WTa (Cmmm) by PW91 -> calculated E_g 0.0 eV
Mg2AsCl (R3m) by PBE -> formation energy per atom -0.8 eV/atom